[PBEsol] C diffusion along the symmetric tilt grain boundary of hcp Ru with boundary plane (20-21) and tilt axis [1-210] (remark: the same calculation in r2SCAN missed its lab check): migration barrier of the interstitial C (along [1-210]) = 0.97 eV, migration barrier of the interstitial C (along [10-1-4]) = 2.76 eV